With r²SCAN, we obtain for titanium vanadium indium carbide (TiVInC) (P-3m1, no. 164) an electrons per atom (filled shells, Ti 3d) of 2.8, a band centre from the Fermi level (filled shells, Ti 3d) of -2.39 eV, an electrons per atom (filled shells, V 3d) of 3.9, a band centre from the Fermi level (filled shells, V 3d) of -2.44 eV, an electrons per atom (filled shells, In 5s) of 1.1 and a band centre from the Fermi level (filled shells, In 5s) of -5.82 eV.
With r²SCAN, we obtain for potassium beryllium fluoride (KBeF3) (P212121, no. 19) a volume of 15 Å³ per atom.